DFT results

When an atomically thin sheet of MoTe2 is calculated with PBE, the ionisation energy is 4.88 eV.
When an atomically thin sheet of Hf4Se3S5 (biaxially strained in plane by -2.4%) is calculated with RPBE, the ionisation energy is 5.51 eV.